DFT results

* BiScS2 (P2/c): r2SCAN+rVV10 principal EFG component V_zz at the Bi site 78.8 ×10²¹ V/m², bismuth electric field gradient (EFG) asymmetry parameter 0.01, magnitude of C_Q(Bi) 804 MHz, highest pure quadrupole resonance frequency of bismuth 134 MHz, principal EFG component V_zz at the Sc site -0.53 ×10²¹ V/m², scandium electric field gradient (EFG) asymmetry parameter 0.00